First-principles data

| Crystal | Space group | Theory | Result |
|---|---|---|---|
| Zn(NH₃)₂Cl | C2/c | r2SCAN+rVV10 | electron occupation of the 3p subshell per chlorine atom 5.7; band center ε_3p − EF of occupied Cl states -1.68 eV |
| YHfF₇ | P2₁ | DFT (r2SCAN) | electron effective mass along b 1.4 m0; electron effective mass me* along the a direction 1.5 m0; conduction-band effective mass normal to the (001) plane 38 m0 |
| Ca₉Mn₂N₈ | Cm | DFT (r2SCAN) | single-crystal elastic constant C11 107 GPa; single-crystal elastic constant C12 42.9 GPa; single-crystal elastic constant C13 40.7 GPa; single-crystal elastic constant C22 166 GPa; single-crystal elastic constant C23 49.4 GPa; single-crystal elastic constant C33 84.6 GPa |
| Rb₂Y₂PuS₆ | C2/m | r2SCAN+rVV10 | electron effective mass mn* (density of states) 16 m0; conduction band effective density of states Nc at room temperature 1.6e+21 cm^-3; gap to the next-higher conduction band in the same spin channel 0.19 eV; hole effective mass mh* 2.4 m0; hole DOS mass mdh 3.3 m0; hole effective density of states (Nv) at room temperature 1.5e+20 cm^-3 |
| SmRh₃ | P6₃/mmc | DFT (r2SCAN) | electron occupation of the 5d subshell per samarium atom 2.1; band center ε_5d − EF of occupied Sm states -2.49 eV; electron occupation of the 4d subshell per rhodium atom 8.2; band center ε_4d − EF of occupied Rh states -2.54 eV |
| Mg3CoAl3Ge2 | P-62m | DFT (r2SCAN) | enthalpy of formation -0.2 eV atom⁻¹ |
| Rb₃Ru₂Cl₉ | P6₃/mmc | r2SCAN+rVV10 | enthalpy of formation -1.5 eV atom⁻¹ |
| Ti₅Ga₃Al | P6₃/mcm | DFT (r2SCAN) | logarithmic volume derivative of the magnetic moment 4.79; K 118 GPa |
| YMnAl₃ | Pnma | DFT (r2SCAN) | Y-site Vzz 4.98 ×10²¹ V/m²; asymmetry parameter η of the Y EFG tensor 0.59; Mn-site Vzz -1.63 ×10²¹ V/m²; asymmetry parameter η of the Mn EFG tensor 0.54; magnitude of the Mn quadrupole coupling constant 13.0 MHz; Mn NQR frequency ν_NQR (highest line) 3.71 MHz |
| SrAg3S3 | R-3 | DFT (r2SCAN) | unscreened intraband plasma energy 2.06 eV; smallest principal Drude plasma energy ħω_p 1.32 eV; lowest plasmon energy 1.51 eV; width Δ(ħω) of the transparency band above the plasmon 1.75 eV; solar absorptance of an opaque sample 72 %; daylight transmittance of a 10 nm film 94 % |
| FrAuI₃ | I4/mmm | r2SCAN+rVV10 | volume 41 Å³/atom |
| La₅NiAu₂ | Pbam | DFT (r2SCAN) | unscreened intraband plasma energy 2.09 eV; smallest principal Drude plasma energy ħω_p 1.66 eV; lowest plasmon energy 11.12 eV; plasmonic FOM (−Re ε/Im ε) at 633 nm 0.54; solar absorptance of an opaque sample 36 %; daylight transmittance of a 10 nm film 31 % |
| BaGe(AsO₄)₂ | C2/m | hybrid DFT (HSE06) | calculated minimum vertical gap between the valence and conduction bands 5.17 eV; calculated Eg (with SOC) 5.09 eV |
| BaSr₂Fe₂O₆ | I4/mmm | DFT (r2SCAN) | AFM–PM transition temperature TN 392 K; mean-field estimate of the ordering temperature 795 K; ΘCW -766 K; magnon bandwidth 89 meV; maximum spin wave speed c_max 37 km/s; slowest spin-wave velocity vsw 1.8 km/s |
| Pt₂NiIn | P4/mmm | DFT (r2SCAN) | logarithmic volume derivative of the magnetic moment 1.42; K 199 GPa |
| TlCuInF6 | Imma | DFT (r2SCAN) | electron effective mass mn* (density of states) 2.8 m0; conduction band effective density of states Nc at room temperature 1.1e+20 cm^-3; gap to the next-higher conduction band in the same spin channel 0.03 eV; hole effective mass mh* 3.9 m0; hole DOS mass mdh 5.8 m0; hole effective density of states (Nv) at room temperature 3.5e+20 cm^-3 |